{"formula": "amorphous InGaZnO4 (cooled at 270 K/ps)", "case": "O atom (bonded to 2 In and 1 Ga; to 3 In and 1 Ga without the defect; 3.84 Å from the defect) at an O vacancy (charge +2; the missing O was bonded to 1 In and 3 Zn; nearest metals Zn at 1.9 Å, Zn at 2.1 Å, In at 2.6 Å, Zn at 2.9 Å and Ga at 3.3 Å)", "xc": "r²SCAN", "remark": "such values missed their lab check; a learned potential made the glass; includes a lasting rearrangement of the glass", "¹⁷O NMR quadrupolar coupling parameter C_Q [MHz]": 5.14, "quadrupolar asymmetry parameter ηQ": 0.32}